Computed values

- cubic TiNb3C4 in Pm-3m, cubic: PBEsol average DOS within approximately ±0.2 eV of the Fermi level 0.328 states/eV per atom
- tetragonal CoAuIn4 in P4/mmm, tetragonal: HSE06 average DOS within approximately ±0.2 eV of the Fermi level 0.476 states/eV per atom
- tetragonal Ti3Mo2Cu in P4/mmm, tetragonal: HSE06 average DOS within approximately ±0.2 eV of the Fermi level 0.731 states/eV per atom
- tetragonal YTiInAl in P4mm, tetragonal, on the lattice of YScInAl: PBEsol average DOS within approximately ±0.2 eV of the Fermi level 0.841 states/eV per atom, avg. Fermi velocity vF 2.487 10⁵ m/s, DOS spin polarization near EF 23.29 %, largest local spin magnetic moment μ_spin 0.769 μ_B